YFeIrSi2 [I-4m2]; DFT-HSE06; density of states within about 0.4 eV of the Fermi level 0.298 states/eV per atom
Ta2Mo9 [P-1]; HISS+SOC; density of states within about 0.4 eV of the Fermi level 0.343 states/eV per atom
Hf6RhSn2 [P-62m]; DFT-r2SCAN; density of states within about 0.4 eV of the Fermi level 0.735 states/eV per atom
Sr2RuNiSi2 [P-4m2]; DFT-HSE06; density of states within about 0.4 eV of the Fermi level 0.409 states/eV per atom
In3Al5N6P2 [P3m1], neutral Al on the In site (site 2 of 3), 64 atoms per supercell; DFT-PBEsol; density of states within about 0.4 eV of the Fermi level 0.069 states/eV per atom
Ba6PdN [C2/m], neutral Ba-site vacancy (14-fold site), 32 atoms per supercell; DFT-r2SCAN; density of states within about 0.4 eV of the Fermi level 0.954 states/eV per atom
Sc2Ir5B2Si [P4/mbm], neutral Sc on the Ir site (4-fold site), 40 atoms per supercell; DFT-HSE06; density of states within about 0.4 eV of the Fermi level 0.187 states/eV per atom
NiAu2Ga2 [P3m1]; vdW-DF-cx; density of states within about 0.4 eV of the Fermi level 0.413 states/eV per atom
Ti2Mo6CN3 [C2]; DFT-PBEsol; density of states within about 0.4 eV of the Fermi level 0.479 states/eV per atom
ZrSn3Se8 [P-1], I substituting for Se (site 1 of 4), 1 in 16; rVV10; density of states within about 0.4 eV of the Fermi level 0.229 states/eV per atom
NbTi2Si2C5 [P3m1]; BEEF-vdW; density of states within about 0.4 eV of the Fermi level 0.325 states/eV per atom
Ga2AlN2P [P63mc], Sb substituting for P, 1 in 6; DFT-r2SCAN; density of states within about 0.4 eV of the Fermi level 0.065 states/eV per atom
Cr2MoVO6 [R3], Bi dopant on a Cr site (site 2 of 2), 1-in-8 replacement; DFT-r2SCAN; density of states within about 0.4 eV of the Fermi level 0.201 states/eV per atom; spin polarisation near the Fermi level -98.45 %; net spin moment of the cell 1 μB; largest spin moment on one atom 2.582 μB
Sr2Ca3Ir2 [P-1]; r2SCAN+D3(BJ)+SOC; density of states within about 0.4 eV of the Fermi level 0.480 states/eV per atom
1T-chromium diselenide; rev-vdW-DF2; density of states within about 0.4 eV of the Fermi level 0.620 states/eV per atom; spin polarisation near the Fermi level 70.59 %; largest spin moment on one atom 2.482 μB
TaIr [Pmma]; DFT-HSE06; density of states within about 0.4 eV of the Fermi level 0.608 states/eV per atom
CaSb2 [Fddd], As substituting for Sb (next to 4 Ca and 8 Sb), 1 in 16; DFT-r2SCAN (remark: doubtful); density of states within about 0.4 eV of the Fermi level 0.281 states/eV per atom
Ta4MoSSe9 [Cm], As dopant on a Se site (site 9 of 9), 1-in-27 replacement; HSE06+D3(BJ); density of states within about 0.4 eV of the Fermi level 0.495 states/eV per atom
ZrTiSe3Te [P3m1]; TASK (remark: doubtful); density of states within about 0.4 eV of the Fermi level 0.221 states/eV per atom
K2FeRuO6 [R3m]; DFT (LDA); density of states within about 0.4 eV of the Fermi level 0.319 states/eV per atom; spin polarisation near the Fermi level -9.94 %; largest spin moment on one atom 1.089 μB
AuAl [P4/nmm], neutral C at an interstitial site, 32 atoms per supercell; DFT-r2SCAN; density of states within about 0.4 eV of the Fermi level 0.216 states/eV per atom
Nb4WSi3 [I4/mcm]; DFT-PBEsol; density of states within about 0.4 eV of the Fermi level 0.564 states/eV per atom
Mg3Y3CuZnGa [P3]; DFT-HSE06; density of states within about 0.4 eV of the Fermi level 0.574 states/eV per atom
RuCo3CuAl3 [P4mm], neutral Ru on the Al site (next to 8 Al, 4 Co, 1 Cu and 1 Ru), 32 atoms per supercell; SOGGA; density of states within about 0.4 eV of the Fermi level 0.800 states/eV per atom; spin polarisation near the Fermi level -49.89 %; net spin moment of the cell 16.27 μB; largest spin moment on one atom 1.692 μB
T′-lanthanum cuprate, Y dopant on a La site, 1-in-10 replacement; DFT-PBEsol; density of states within about 0.4 eV of the Fermi level 0.240 states/eV per atom
Zr3TaTe8 [R-3m], neutral Te vacancy (next to 3 Zr), 24-atom cell; DFT-r2SCAN; density of states within about 0.4 eV of the Fermi level 0.528 states/eV per atom
Ca2Fe2Ge2N [C2/m]; DFT-r2SCAN; density of states within about 0.4 eV of the Fermi level 0.479 states/eV per atom
α-titanium [P63/mmc], substitutional Zn impurity, 1-in-36 replacement; DFT-r2SCAN; density of states within about 0.4 eV of the Fermi level 1.104 states/eV per atom
ZrRhIn [Amm2]; HSEsol; density of states within about 0.4 eV of the Fermi level 0.584 states/eV per atom
PdAu4Al [Amm2], Ag dopant on a Pd site, 1-in-6 replacement; r2SCAN+rVV10; density of states within about 0.4 eV of the Fermi level 0.319 states/eV per atom
EuCo2P2 [I4/mmm]; DFT-PBEsol; density of states within about 0.4 eV of the Fermi level 1.523 states/eV per atom; spin polarisation near the Fermi level 64.81 %; largest spin moment on one atom 6.583 μB
TmC3O6H3 [R3m], S substituting for O (3-fold site), 16.7% S; DFT-r2SCAN; density of states within about 0.4 eV of the Fermi level 0.140 states/eV per atom; spin polarisation near the Fermi level -55.17 %; net spin moment of the cell 2 μB; largest spin moment on one atom 1.887 μB